SCAN predicts that the neutral Sb vacancy in GeSb2Te4 (space group #166) (28-atom simulation cell, with respect to the elemental phases) (remark: doubtful: it includes the strain energy of another functional's geometry) has a formation energy of 0.9 eV.
DFT-PBEsol predicts that neutral Al on the Ga site in AlGaNAs (space group #156) (36-atom simulation cell, with respect to the elemental phases) has a formation energy of -0.6 eV.
PBE+D3(BJ) gives a neutral O vacancy (next to 1 Al and 1 As) in Al2AsPO8 (space group P222) (24-atom cell, from the pure elements) a formation energy of 0.2 eV.
DFT-PBEsol predicts that a neutral Ge vacancy in Si2CGe (space group P3m1) (36-atom cell, from the pure elements) (remark: doubtful) has a formation energy of -1.7 eV.
DFT-PBEsol gives neutral Te on the Se site in Zn2SeTe (space group #160) (28-atom simulation cell, with respect to the elemental phases) a formation energy of 0.5 eV.
DFT (LDA) gives neutral Se on the W site (site 3 of 3) in MoW3S4Se4 (space group #25) (24-atom simulation cell, with respect to the elemental phases) (remark: doubtful: it includes the strain energy of another functional's geometry) a formation energy of 5.1 eV.
rVV10 gives the neutral Bi vacancy in GeBi2Te4 (space group #166) (28-atom simulation cell, with respect to the elemental phases) a formation energy of 2.2 eV.
DFT-PBE predicts that a neutral Nb vacancy in TaNbC2 (space group P4/mmm) (32-atom cell, from the pure elements) (remark: doubtful: it includes the strain energy of another functional's geometry) has a formation energy of 4.2 eV.
PET-OMat-S (machine-learned potential) gives a neutral Sc interstitial in wolframite-type ScNbO4 (space group P2/c) (24-atom cell, from the pure elements) a formation energy of -0.4 eV.
AM05 predicts that the neutral Hf vacancy (site 2 of 2) in Hf2GeSiO8 (space group #119) (48-atom simulation cell, with respect to the elemental phases) (remark: doubtful: it includes the strain energy of another functional's geometry) has a formation energy of 18.5 eV.
DFT (r2SCAN) gives neutral Al on the P site in B3 AlP (in the phosphorus-rich limit, using a cell of 54 atoms) (remark: doubtful: it includes the strain energy of another functional's geometry) a formation energy of 6.1 eV.
PBEsol+D3(BJ) gives a neutral Ag-on-Sb antisite in pyrargyrite Ag3SbS3 (space group R3c) (28-atom cell, from the pure elements) (remark: doubtful: it includes the strain energy of another functional's geometry) a formation energy of 1.9 eV.
PET-OMat-S (machine-learned potential) gives a neutral Sn vacancy in KSnP (space group P63mc) (24-atom cell, from the pure elements) a formation energy of 2.5 eV.
DFT-PBEsol gives the neutral Ag vacancy in Ag2Na (space group #227) (in the silver-rich limit, using a cell of 24 atoms) (remark: doubtful: it includes the strain energy of another functional's geometry) a formation energy of 1.0 eV.
r²SCAN+D4 predicts that neutral interstitial F in Bi2Se3 (space group #62) (in the bismuth-rich limit, using a cell of 40 atoms) (remark: doubtful: it includes the strain energy of another functional's geometry) has a formation energy of -2.1 eV.
vdW-DF-C09 gives a neutral Pb vacancy (8-fold site) in PbHfO3 (space group Pbam) (40-atom cell, from the pure elements) (remark: doubtful: it includes the strain energy of another functional's geometry) a formation energy of 4.8 eV.